DFT results

Cs$_{2}$Sr(SeO$_{3}$)$_{2}$ in R$\bar{3}$m, rhombohedral | DFT (r2SCAN) | shortest Se–O bond length: 1.70 Å | shortest Sr–O bond length: 2.53 Å | shortest Cs–O bond length: 3.26 Å